Formula; System; Method; Shortest distance from the molecule's O to the surface's W [Å]; Height of the precursor's Mo above the undisturbed layer's top heavy atom [Å]; Net Bader charge of the adsorbed molecule [e]
clean (110) surface of tungsten; "MoOF4 adsorbed on a full inhibitor layer of bis(dimethylamino)dimethylsilane (bound by SiMe2(NMe2)2 → SiC4H12N* + C2H6N*; 1.3 per nm²), A = 1.48 nm² per cell"; r2SCAN+rVV10; 2.16; 0.4; -1.02